Simulation summary

| formula | symmetry | system | functional | remark | net spin magnetization integrated over the cell [Bohr magnetons] | largest on-site spin moment [Bohr magnetons] |
|---|---|---|---|---|---|---|
| indium gallium aluminum phosphide In$_2$Ga$_2$AlP$_5$ | Cm, #8 | neutral phosphorus vacancy (V$_\text{P}$) (site 5 of 5), 30-atom cell | GGA-PBE | doubtful | 0.375 | 0.103 |
| hafnium titanium oxide HfTi$_3$O$_8$ | Cm, #8 | titanium-site niobium (Nb$_\text{Ti}$) (site 1 of 3), 16.7% Nb | RPBE | doubtful | 0.355 | 0.069 |
| Sn$_2$GeSi$_3$N$_8$ | Pm, #6 | nitrogen-site carbon (C$_\text{N}$) (site 6 of 8), 12.5% C | GGA-PBE | - | 1 | 0.426 |
| vanadium molybdenum oxide V$_2$MoO$_8$ | - | vanadium-site hafnium (Hf$_\text{V}$) (site 2 of 2) in a sheet, 1 in 6 | r²SCAN | - | 1 | 0.772 |